Crystal, System, Theory, Remark, Heat of reaction ΔH at 298 K [kJ/mol]
gas-phase reaction WF6 + SiH(NH2)3 → WHF5 + SiF(NH2)3, second reactant: a molecular model of a hydride on nitride; surface modeled: silicon nitride, PBE0-D3(BJ)//ωB97X-D3(BJ), not checked against measurements, 7.5